Calculated properties

We ran LAK on r2SCAN geometries on a Zn atom (bonded to 4 O at 1.84 to 2.06 Å) in amorphous InGaZnO4 (defect-free, quenched sample 1) (remark: such values missed their lab check; a learned potential made the glass) and found that its QCC C_Q for Zn-67 is -27.8 MHz.

We ran LAK on r2SCAN geometries on a Zn atom (bonded to 5 O at 1.95 to 2.43 Å) in amorphous In-Zn oxide (In:Zn = 1:3) (defect-free, quenched sample 2) (remark: such values missed their lab check; a learned potential made the glass) and found that its QCC C_Q for Zn-67 is 27.9 MHz.

When a Zn atom (bonded to 4 O at 1.95 to 2.04 Å) in non-crystalline In–Ga–Zn oxide with [In]:[Ga]:[Zn] = 1:1:4 (quenched, defect-free, sample ID 4) is calculated with DFT (r2SCAN) (remark: such values missed their lab check; a learned potential made the glass), the QCC C_Q for Zn-67 is 19.9 MHz and the asymmetry η$_{Q}$ of the quadrupole coupling tensor is 0.55.